Computed values

Formula  System  Method  Remark  Energy barrier from the adsorbed state [eV]  Transition state energy with respect to the separated reactants [eV]  Reverse reaction barrier [eV]
hydroxylated α-cristobalite SiO2(101) surface with a single-silanol density of 4.9 OH/nm²  etch step (*O)3Si(OH) + HF(g) → (*O)2SiF(OH) + *OH (HF breaking the Si-O back bond, with a neighbouring group of the surface as the proton's relay), 1.63 nm^2 surface supercell  ωB97M-V//r2SCAN+rVV10  r2SCAN+rVV10 missed its lab check on barriers; a lower path may exist  2.17  1.54  1.30